Computed values

| crystal | space group | method | remark | result |
|---|---|---|---|---|
| O3PbZr | Pnma | DFT-PBEsol | doubtful: it includes the strain energy of another functional's geometry | energy relative to the Amm2 structure -6.46 meV/atom |
| CeFe4La | F-43m | DFT-PBEsol | doubtful | volume 15.3 Å³ per atom |